Computed values

Nb4V2Mo3 (space group P-3m1), (10-10) surface plane, 11.6 Å thick layer by HSE06 → theoretical band gap 0.00 eV
L21 Ni2CuSb, (110) surface plane, 4.2 Å thick layer by HSE06 → theoretical band gap 0.00 eV
Ti4RuFe3 (space group P4/mmm), (110) surface plane, 8.4 Å thick layer by PBEsol → theoretical band gap 0.00 eV
TiCo (space group Cmcm), (001) surface plane, 4.0 Å thick layer by r2SCAN → theoretical band gap 0.00 eV [measured: bulk TiCo (Pm-3m): band gap = 0 eV (a metal, no gap)]
ScRuIn, slab cut parallel to the (10-10) plane, ca. 11 Å thick, in the ordered crystal's own setting, outermost In sites occupied by Cd by HSE03 → theoretical band gap 0.00 eV
rock-salt indium monoarsenide (space group Fm-3m), (110) surface plane, 16.0 Å thick layer by PBEsol → theoretical band gap 0.00 eV [measured: bulk InAs (zincblende, F-43m): band gap = 0.36 eV (300 K, direct)]
Ni2AgSn4 (space group C2/m) by PBEsol → theoretical band gap 0.00 eV
ZrSn4S10 (space group C2/m), 2D form, 1 monolayer by rVV10 → theoretical band gap 0.84 eV